Computed values

Compound  Symmetry  Case  Functional  Result
MoAl2O6  P21/c  -  r²SCAN  average volume per atom 10.1 A^3/atom
Cu2TaCaAs3  C2  -  r²SCAN  average volume per atom 21.5 A^3/atom
Ti3Mg3O8  C2/m  -  r2SCAN+U  ρ 3.73 g/cc; formation energy with respect to competing phases 0 meV per atom
HfCrO5  R-3m  -  r2SCAN+rVV10  ρ 5.01 g/cc; formation energy with respect to competing phases 146 meV per atom; E_coh 6.01 eV/atom
FeLi2P4O12  C2  -  HSE06  formation energy -2.28 eV/atom
WZrO4  Pmn21  -  r²SCAN  ρ 7.83 g/cc; formation energy with respect to competing phases 102 meV per atom; E_coh 6.99 eV/atom
ScSrO2  C2/m  -  r²SCAN  formation energy -3.15 eV/atom
Mn4TaTi  F-43m  -  r²SCAN  total magnetic moment per atom 0.00 Bohr magnetons per atom
NiZnSrO3  C2/m  -  r2SCAN+U  average volume per atom 11.8 A^3/atom
Nb2Ru2Mg3K7O12F9  P4/nmm  -  r²SCAN  ρ 4.19 g/cc; formation energy with respect to competing phases 15 meV per atom; E_coh 4.96 eV/atom
GeBPO5  C2/c  -  r2SCAN+rVV10  total magnetic moment per atom 0.00 Bohr magnetons per atom
MoSnBaO6  Pc  -  r²SCAN  calculated min. direct gap 2.81 eV
ZnCr4N3  C2/m  -  r²SCAN  average volume per atom 10.4 A^3/atom
Si4ON5H  Cm  -  r2SCAN+rVV10  ρ 2.79 g/cc; formation energy with respect to competing phases 4 meV per atom; E_coh 5.87 eV/atom
Fe6CoRh2  I4/mmm  -  r²SCAN  total magnetic moment per atom 2.39 Bohr magnetons per atom
Co5Ge  Cmmm  -  r²SCAN  bulk modulus K 182 GPa
CoMgC  Cmmm  -  r²SCAN  formation energy 0.32 eV/atom
Bi2TeS2  Pnma  -  r2SCAN+rVV10  ρ 7.04 g/cc; E_coh 3.12 eV/atom
RuO2H  Pmn21  double counting: following, bands: pbesol, kelvin: 600  PBEsol+DMFT at 600 K, paramagnetic  paramagnetic DMFT band gap 0.0 eV; DMFT mass enhancement 1.74; coefficient of the T-linear electronic heat capacity per formula unit in DMFT 18.8 mJ/(mol K²); largest long-lived local moment of the paramagnet along a single axis from dynamical mean-field theory 0.52 Bohr magnetons; maximum instantaneous local moment along a single axis (DMFT) 1.41 Bohr magnetons
WAl2O6  P42/mnm  -  HSE06  calculated bandgap 3.14 eV
Ga5C  P2/m  -  r²SCAN  formation energy 0.07 eV/atom
Rh2NiSb3  C2/m  -  r2SCAN+rVV10  total magnetic moment per atom 0.00 Bohr magnetons per atom
Bi2TlAsTe2  P-3m1  -  r2SCAN+rVV10  ρ 8.35 g/cc; formation energy with respect to competing phases 36 meV per atom; E_coh 2.80 eV/atom
Fe4GaSb3  P63/mmc  -  r²SCAN  bulk modulus K 86 GPa